Simulation summary

We ran r2SCAN with the gap of HSE06, with independent particles on Cu2GaAlS4 (space group I-4) and found that its imaginary part of the film's refractive index at 193 nm is 1.02 and its index of refraction of the film at 193 nm is 2.60.

When Ca1 Dy1 N2 Nb1 O4 Ti1 (space group No. 7) is calculated with r2SCAN with the gap of HSE06, with independent particles, the imaginary part of the film's refractive index at 193 nm is 1.29 and the index of refraction of the film at 193 nm is 2.20.

We ran r2SCAN+rVV10, with independent particles on bismuth indium sulfide (BiInS₂) (space group No. 12) and found that its imaginary part of the film's refractive index at 193 nm is 1.69 and its index of refraction of the film at 193 nm is 1.85.

We ran r2SCAN+rVV10 with the gap of HSE06, with independent particles on Sn17Te7S24Cl20 (space group P1) and found that its imaginary part of the film's refractive index at 193 nm is 1.42 and its index of refraction of the film at 193 nm is 2.16.

We ran r2SCAN with the gap of HSE06, with independent particles on Ca2 I1 Sb1 (space group No. 160) and found that its imaginary part of the film's refractive index at 193 nm is 1.63 and its index of refraction of the film at 193 nm is 1.85.

When O2 S2 Sn1 Y2 (space group No. 166) is calculated with r2SCAN with the gap of HSE06, with independent particles, the imaginary part of the film's refractive index at 193 nm is 2.36 and the index of refraction of the film at 193 nm is 1.54.

We ran r2SCAN, with independent particles on hafnium iridium indium boride (HfIr₆InB) (space group No. 129) and found that its imaginary part of the film's refractive index at 193 nm is 2.13, its index of refraction of the film at 193 nm is 1.95 and its thickness giving an optical density (OD) of 3 at a wavelength of 193 nm is 50 nm.

We ran r2SCAN, with independent particles on intermetallic RuOs₃ (space group No. 194) and found that its imaginary part of the film's refractive index at 193 nm is 3.02, its index of refraction of the film at 193 nm is 1.04 and its thickness giving an optical density (OD) of 3 at a wavelength of 193 nm is 36 nm.

We ran r2SCAN with the gap of HSE06, with independent particles on Ba5CaGa2N6 (space group P1) and found that its imaginary part of the film's refractive index at 193 nm is 1.16 and its index of refraction of the film at 193 nm is 2.01.

When NiIr2O6 (space group P42/mnm) is calculated with r2SCAN, with independent particles, the imaginary part of the film's refractive index at 193 nm is 1.42 and the index of refraction of the film at 193 nm is 2.06.

When copper ruthenium oxide (CuRu₃O₁₂) (space group No. 161) is calculated with r2SCAN+U with the gap of HSE06, with independent particles, the imaginary part of the film's refractive index at 193 nm is 1.07 and the index of refraction of the film at 193 nm is 1.44.

We ran r2SCAN, with independent particles on tungsten iridium boride (WIrB₄) (space group No. 187) and found that its imaginary part of the film's refractive index at 193 nm is 1.88, its index of refraction of the film at 193 nm is 2.04 and its thickness giving an optical density (OD) of 3 at a wavelength of 193 nm is 56 nm.

We ran r2SCAN with the gap of HSE06, with independent particles on lithium barium indium sulfide (LiBaInS₃) (space group No. 63) and found that its imaginary part of the film's refractive index at 193 nm is 2.01 and its index of refraction of the film at 193 nm is 2.73.

We ran r2SCAN with the gap of HSE06, with independent particles on Ba3Ta2Nb4Si4O26 (space group Cm) and found that its imaginary part of the film's refractive index at 193 nm is 1.03 and its index of refraction of the film at 193 nm is 2.26.

When Ba1 F4 La2 S2 (space group No. 139) is calculated with r2SCAN with the gap of HSE06, with independent particles, the imaginary part of the film's refractive index at 193 nm is 0.88 and the index of refraction of the film at 193 nm is 2.41.

When monoclinic AlNbO4 (space group C2/m) is calculated with r2SCAN with the gap of HSE06, with independent particles, the imaginary part of the film's refractive index at 193 nm is 0.75 and the index of refraction of the film at 193 nm is 2.81.

When columbite nickel(II) niobate is calculated with r2SCAN+U with the gap of HSE06, with independent particles, the imaginary part of the film's refractive index at 193 nm is 1.52 and the index of refraction of the film at 193 nm is 2.57.

We ran r2SCAN with the gap of HSE06, with independent particles on Al1 Ca1 H24 Ir2 Re1 Y4 (space group No. 156) and found that its imaginary part of the film's refractive index at 193 nm is 1.31 and its index of refraction of the film at 193 nm is 2.33.

When intermetallic ThPt₁₅In₂Sn₂ (space group No. 166) is calculated with r2SCAN, with independent particles, the imaginary part of the film's refractive index at 193 nm is 2.15, the index of refraction of the film at 193 nm is 2.01 and the thickness giving an optical density (OD) of 3 at a wavelength of 193 nm is 49 nm.

When Pb₂ScNbO₆ (PSN) (space group No. 205) is calculated with r2SCAN with the gap of HSE06, with independent particles, the imaginary part of the film's refractive index at 193 nm is 1.63 and the index of refraction of the film at 193 nm is 2.41.

When cadmium zinc iodide (Cd₂ZnI₆) (space group No. 14) is calculated with r2SCAN with the gap of HSE06, with independent particles, the imaginary part of the film's refractive index at 193 nm is 1.22 and the index of refraction of the film at 193 nm is 2.57.

When gallium aluminum sulfide (Ga₂Al₄S₉) (space group No. 36) is calculated with r2SCAN with the gap of HSE06, with independent particles, the imaginary part of the film's refractive index at 193 nm is 1.41 and the index of refraction of the film at 193 nm is 3.19.

When lutetium iridium indium boride (Lu₂Ir₅InB₂) (space group No. 65) is calculated with r2SCAN, with independent particles, the imaginary part of the film's refractive index at 193 nm is 1.98, the index of refraction of the film at 193 nm is 2.14 and the thickness giving an optical density (OD) of 3 at a wavelength of 193 nm is 53 nm.

When Os2AgB3 (space group P-3m1) is calculated with r2SCAN+rVV10, with independent particles, the imaginary part of the film's refractive index at 193 nm is 1.97, the index of refraction of the film at 193 nm is 2.02 and the thickness giving an optical density (OD) of 3 at a wavelength of 193 nm is 54 nm.

When potassium platinum selenide (KPt₂Se₃) (space group No. 166) is calculated with r2SCAN with the gap of HSE06, with independent particles, the imaginary part of the film's refractive index at 193 nm is 1.65 and the index of refraction of the film at 193 nm is 2.27.

We ran r2SCAN, with independent particles on intermetallic HfNb₂Bi (space group No. 131) and found that its imaginary part of the film's refractive index at 193 nm is 2.35, its index of refraction of the film at 193 nm is 1.90 and its thickness giving an optical density (OD) of 3 at a wavelength of 193 nm is 45 nm.

When SnWS2 (space group P63/mmc) is calculated with r2SCAN+rVV10, with independent particles, the imaginary part of the film's refractive index at 193 nm is 2.34, the index of refraction of the film at 193 nm is 1.89 and the thickness giving an optical density (OD) of 3 at a wavelength of 193 nm is 45 nm.

We ran r2SCAN, with independent particles on intermetallic Y₁₂Cu₅Sn (space group No. 71) and found that its imaginary part of the film's refractive index at 193 nm is 1.50, its index of refraction of the film at 193 nm is 1.09 and its thickness giving an optical density (OD) of 3 at a wavelength of 193 nm is 75 nm.

We ran r2SCAN, with independent particles on Y2AsBr2 (space group P63/mmc) and found that its imaginary part of the film's refractive index at 193 nm is 1.38 and its index of refraction of the film at 193 nm is 2.10.

When intermetallic MgPt₆Al (space group No. 225) is calculated with r2SCAN, with independent particles, the imaginary part of the film's refractive index at 193 nm is 1.69 and the index of refraction of the film at 193 nm is 1.62.

We ran r2SCAN, with independent particles on scandium titanium nitride (Sc₂TiN₃) (space group No. 71) and found that its imaginary part of the film's refractive index at 193 nm is 1.57, its index of refraction of the film at 193 nm is 2.19 and its thickness giving an optical density (OD) of 3 at a wavelength of 193 nm is 67 nm.

We ran r2SCAN, with independent particles on As3Se2 (space group R-3m) and found that its imaginary part of the film's refractive index at 193 nm is 1.97 and its index of refraction of the film at 193 nm is 0.79.